DFT results

We ran r²SCAN on a (001) slab of Cu1 La2 S4 (space group P21/c, #14) (S termination above La) and found that its E_surf is 0.77 J m⁻².